{"formula": "Mo", "sg": "#229", "case": "ordered Be-for-Mo substitution (1 per 16 Mo sites), neutral Mo15Be supercell, space group Pm-3m, uniaxial tension along [100], transverse stresses relaxed", "xc": "r2SCAN", "distance between the Mo-Mo neighbours that the load stretches most (at 0% tensile strain) [Å]": 3.126, "distance between the Mo-Mo neighbours that the load stretches most (at 1% tensile strain) [Å]": 3.159, "distance between the Mo-Mo neighbours that the load stretches most (at 2.5% tensile strain) [Å]": 3.210, "distance between the Mo-Mo neighbours that the load stretches most (at 5% tensile strain) [Å]": 3.293, "distance between the Mo-Mo neighbours that the load stretches most (at 7.5% tensile strain) [Å]": 3.374, "distance between the Mo-Mo neighbours that the load stretches most (at 10% tensile strain) [Å]": 3.454}